Calculated properties

| Crystal | Space group | Theory | Calculated bandgap [eV] |
|---|---|---|---|
| orthorhombic Sr2PbTe3 | Immm | HSE06 hybrid DFT | 2.2 |
| tetragonal SnMoO4 | I41md | HSE06 hybrid DFT | 0.5 |